DFT results

Calculations on a Cr interstitial defect in Ge4SeS3 [P-1, No. 2] (ordered alloy) with DD-RSH-CAM (remark: a lower state may be missing; a less sure level; may be too deep; less sure for a partly filled d or f shell; this method missed its lab check) yield a transition level ε(+/0) measured from the VBM of 1.20 eV and a transition level ε(+/0) measured down from the CBM of 0.38 eV.
Calculations on the B–Ge complex (B_C–Ge_C) in C [Fd-3m, No. 227] (charge 0, spin 1/2, about C3v symmetry, nucleus: C with 1 B at 1.54 Å and 3 C at 1.54 Å, 1.54 Å from the atom with the most spin, mean of 3 alike) with PBEsol on HSE06 geometries yield an A_iso(¹³C) of 0.06 MHz, a b(¹³C) (where A∥ = a + 2b) of 4.84 MHz and a spin-up minus spin-down electron count in the atom's Voronoi cell of 0.036 electrons.
Calculations on adsorbed SiBr3N(CH3)2 splitting into adsorbed N(CH3)2 and SiBr3 on tetragonal MoSi2(110) with Mo/Si termination with harmonic transition-state theory on rev-vdW-DF2 (remark: this method missed its lab check on barriers; only an estimate, as no saddle converged) yield a log10(k_rev/s⁻¹) at 300 °C, per site at unit coverages of 2.2 and a log10 of the reaction probability per gas-surface collision at 300 °C of 0.0.
With rev-vdW-DF2, we obtain for an ordered monolayer of the carboxylic acid C7HF5O2 (R-COOH → RCOO* + H*, R = pentafluorophenyl, H* on a surface anion) on pristine (110) surface of rutile SnO2 (1.86 molecules per square nanometre, with 2 in the computational cell) (remark: not checked against measurements; sensitive to the slab's thickness) a reaction energy per molecule relative to the uncoated surface and gas-phase molecules (negative = favorable) of -2.82 eV and a ΔE_rxn per unit area (vs uncoated surface + gas, negative if exothermic) of -5.3 eV/nm².
With LAK on r²SCAN geometries, we obtain for an O atom (bonded to 1 Ga and 2 Zn; 3.31 Å from the defect) at an O vacancy holding one H (charge -1; as H on metal; the missing O was bonded to 4 Zn; nearest metals Zn at 1.6 Å, Zn at 1.7 Å, Zn at 1.7 Å, Zn at 2.2 Å and Zn at 3.5 Å) in amorphous oxide of Ga and Zn in the atomic ratio 1:5 (remark: such values missed their lab check; a learned potential made the glass; metals trap two of the electrons, and in HSE06 such forms are almost never as stable as charge +1) a NQCC C_Q for ¹⁷O of 3.72 MHz.
With HSE06 on r²SCAN geometries, we obtain for an O atom (bonded to 3 In and 1 Zn; to 3 In without the defect; 2.51 Å from the defect) at an O vacancy holding one H (charge -1; as H on metal; the missing O was bonded to 1 In, 1 Ga and 1 Zn; nearest metals Zn at 1.9 Å, Ga at 1.9 Å, In at 2.2 Å, Ga at 3.2 Å and In at 3.7 Å) in amorphous indium gallium zinc oxide with an atomic ratio of In:Ga:Zn = 3:2:1 (remark: such values missed their lab check; a learned potential made the glass; metals trap two of the electrons, and in HSE06 such forms are almost never as stable as charge +1) a NQCC C_Q for ¹⁷O of 3.33 MHz.
Calculations on a surface Zn atom (bonded to 3 F and O, and to Cl of the adsorbate; 1.4 Å below the adsorbate-free surface's top heavy atom) beside reacted SiH2Cl2 (split into ClFH2Si (with F from the slab, with no bond to the surface) and Cl (on Zn)) on fluorinated wurtzite ZnO(10-10) (F coverage 11.9 nm⁻²) (surface coverage 0.75 nm⁻²) with r²SCAN ΔSCF on r²SCAN+rVV10 geometries (remark: its lab check passed, but had no case like this; the surface is metastable, as it has a lower form; its calibration, in a metal, may not carry over; other products may be lower) yield a Zn 2p3/2 core-level binding energy (CLBE, from the surface's pre-adsorption vacuum level, aligned to one measured peak) of 1028.76 eV.
Calculations on Pd at the In position in InP (N↑ − N↓ equivalent to 2 μB at q = +1 and 3 μB at q = 0) with r²SCAN + one-dimensional multiphonon theory with HSE06 coupling (remark: the same atoms are lower as another defect; the spin is unsure; from an extrapolated curve; such values missed their lab check badly, and real capture can be far faster) yield a direct multiphonon hole capture cross-section at 300 K, charge state 0 of 4.9e-14 cm².